First-principles data

| Formula | Case | Method | Remark | Result |
|---|---|---|---|---|
| a-In-Ga-O (cation ratio In:Ga = 2:1) | In atom (bonded to 5 O; 3.62 Å from the defect) at an O vacancy holding two H (charge 0; as two H on metals; the missing O was bonded to 2 In and 1 Ga; nearest metals Ga at 1.9 Å, In at 2.0 Å, In at 2.1 Å, In at 3.4 Å and In at 3.8 Å) | HSE06 on r2SCAN geometries | such values missed their lab check, which had only other elements; a learned potential made the glass; the structure isn't a minimum in HSE06; includes a lasting rearrangement of the glass | quadrupole coupling C_Q of ¹¹⁵In 294 MHz |
| amorphous In-Zn oxide (In:Zn = 5:1) | In atom (bonded to 6 O; 3.71 Å from the defect) at interstitial H (charge -1; as a hydroxyl; nearest metals Zn at 2.5 Å, In at 2.7 Å, In at 2.9 Å, In at 2.9 Å and In at 3.1 Å) | r²SCAN | such values missed their lab check, which had only other elements; a learned potential made the glass; it may ionize in a larger cell; metals trap two of the electrons, and in HSE06 such forms are almost never as stable as charge +1; includes a lasting rearrangement of the glass | quadrupole coupling C_Q of ¹¹⁵In 230 MHz; field-gradient asymmetry η 0.27 |
| a-In-Zn-O (cation ratio In:Zn = 2:1) | In atom (bonded to 6 O; 3.50 Å from the defect) at an O vacancy holding two H (charge 0; as two H on metals; the missing O was bonded to 4 In; nearest metals In at 1.9 Å, In at 2.1 Å, In at 2.4 Å, In at 2.6 Å and In at 3.4 Å) | r²SCAN | such values missed their lab check, which had only other elements; a learned potential made the glass; the sign means little, as η is near 1 | quadrupole coupling C_Q of ¹¹⁵In 263 MHz; field-gradient asymmetry η 0.94 |
| a-InGaZnO (In:Ga:Zn = 3:2:1) | In atom (bonded to 5 O; to 6 O without the defect; 3.88 Å from the defect) at an O vacancy holding two H (charge +2; as one H on metal and a hydroxyl; the missing O was bonded to 1 In, 1 Ga and 1 Zn; nearest metals Zn at 1.9 Å, Ga at 1.9 Å, In at 2.3 Å, Ga at 3.3 Å and In at 3.7 Å) | HSE06 on r2SCAN geometries | such values missed their lab check, which had only other elements; a learned potential made the glass | quadrupole coupling C_Q of ¹¹⁵In -163 MHz |
| non-crystalline In$_2$O$_3$ | In atom (bonded to 6 O at 2.01 to 2.48 Å), undefected host, quenched structure no. 7 | r2SCAN with semicore states | such values missed their lab check, which had only other elements; a learned potential made the glass | quadrupole coupling C_Q of ¹¹⁵In -209 MHz |